First-principles data

Crystal, System, Method, Remark, Binding energy (positive if bound) relative to a free N atom (charge +2 before and after) [eV], Binding energy (positive if bound) relative to a free N atom (Fermi level at the VBM of bixbyite In2O3) [eV], Binding energy (positive if bound) relative to a free N atom (Fermi level at mid-gap of bixbyite In2O3) [eV], Binding energy (positive if bound) relative to a free N atom (Fermi level at the CBM of bixbyite In2O3) [eV]
O vacancy–N complex near the amorphous Al₂O₃/bixbyite In₂O₃(001) interface, 1.2 angstroms inside the Al₂O₃ (amorphous) from interface 1, HISS, one site in one model; a lower structure may be missing; not checked against measurements, 1.06, 2.91, 1.14, 3.48